Calculated properties

Task: estimate the r2SCAN+rVV10 result for a 3-atom Nb cluster on TiN(111) capped by 1 ML O occupying the N sites of the following layer (lowest-energy 3D or upright configuration) (remark: an idealized termination).
Answer: shortest Nb-Nb distance within the cluster 2.54 Å, shortest distance to a surface O atom 2.01 Å, net Bader charge on the cluster 2.30 e, net Hirshfeld spin moment on the cluster 2.3 μB and adhesion energy against the free cluster frozen in this shape (positive if bound) 6.91 eV